Computed values

Calculations on gaseous PHMe2⁺ (doublet, cation of: dimethylphosphine) with ωB97X-D3(BJ) yield a P-H distance (center to ligand) of 1.403 Å, a P-C distance (center to ligand) of 1.788 Å, a C-P-C angle of 116 degrees and a C-P-H angle of 111 degrees.
With ωB97X-D3(BJ), we obtain for gaseous PH2(CF3) (name: (trifluoromethyl)phosphine) a P-H distance (center to ligand) of 1.414 Å, a P-C distance of 1.878 Å, a smallest C-P-H angle of 93 degrees, a largest C-P-H angle of 94 degrees and a H-P-H angle of 94 degrees.